DD-PBE0 on HSE06 geometries gives a Na-on-Al substitution (Na<sub>Al</sub>) in AlN (charge +2, spin 1, about C3v symmetry, nucleus: Al with 4 N at 1.87 to 1.91 Å, 3.25 Å from the atom with the most spin, mean of 3 alike) (remark: the ground state is unsure; may be spin-contaminated; the isotropic part lacks core polarization) an isotropic ²⁷Al hyperfine coupling a of 13.8 MHz and an axial ²⁷Al hyperfine coupling b (A∥ = a + 2b) of 0.61 MHz.

r²SCAN on HSE06 geometries predicts that Tc on Al's site in alpha-Al2O3 in R-3c (charge +2, spin 1, about C1 symmetry, nucleus: Al with 6 O at 1.81 to 2.04 Å, 2.89 Å from the atom with the most spin) (remark: the isotropic part lacks core polarization) has an isotropic ²⁷Al hyperfine coupling a of 9.20 MHz and an axial ²⁷Al hyperfine coupling b (A∥ = a + 2b) of 1.05 MHz.